Simulation summary

Crystal & Space group & Method & Calculated band gap Eg [eV] \\
\hline
TiPtSe4 & C2/m & r2SCAN+D3(BJ) & 0.34 \\